At the DFT-r2SCAN level, orthorhombic B2Be2O7Th in Pnma shows a formation enthalpy of -3.09 eV per atom.
At the DFT-r2SCAN level, cubic LuPt2Zn in Fm-3m shows a net magnetization of 0.00 Bohr magnetons per atom.